Mo(NtBu)2(NMe2)2 adsorbed on amorphous Si3N4 with 4.3 NH2 and 4.3 NH per nm², undissociated, 0.43 molecules/nm² | r2SCAN+rVV10 (remark: partly dissociated, with a bond stretched by over 18%; one small patch, and a learned potential made the glass; the surface is metastable, as it has a lower form; a bond of the surface opens) | shortest bond from adsorbate Mo to surface N 2.27 Å | shortest bond from adsorbate N to surface Si 1.83 Å | largest Mo-N bond length change upon adsorption 0.390 Å | largest C-N bond length change upon adsorption 0.039 Å | largest C-H bond length change upon adsorption -0.014 Å
interstitial H near the interface of amorphous Al2O3 on amorphous In3GaZn2O8, 0.2 Å into the amorphous Al2O3 from interface 2, bonded to 1 O at charge +1, bonded to 1 Ga at charge -1 | HSE06 hybrid DFT (remark: one site in one model; a metastable level; the H stays a proton, with its electrons on the stack's own atoms; this method missed its lab check) | thermodynamic transition level ε(0/-1) relative to the valence band maximum of amorphous In$_{3}$GaZn$_{2}$O$_{8}$ 2.26 eV | (0/-1) charge transition level below the CBM of amorphous In$_{3}$GaZn$_{2}$O$_{8}$ 0.00 eV | thermodynamic transition level ε(0/-1) relative to the valence band maximum of amorphous Al$_{2}$O$_{3}$ 2.76 eV | (0/-1) charge transition level below the CBM of amorphous Al$_{2}$O$_{3}$ 2.67 eV
MoOF3 adsorbed on Mo(321) | detailed balance with unit sticking on r2SCAN+rVV10//rev-vdW-DF2 (remark: the same calculation in rev-vdW-DF2 missed its lab check on binding energies) | base-10 logarithm of the desorption rate constant in s⁻¹ at 200 °C -41.9 | base-10 logarithm of the desorption rate constant in s⁻¹ at 300 °C -31.2 | base-10 logarithm of the desorption rate constant in s⁻¹ at 400 °C -23.7
Al-doped ferromagnetic Ni(111) (one Ni site substituted, 4.0 Å below the surface) | BEEF-vdW on rescaled rev-vdW-DF2 geometries (remark: the same calculation in rev-vdW-DF2 missed its lab check on pure metals) | E$_{f}$(Al_Ni) vs. solid Al and FM bulk Ni -1.51 eV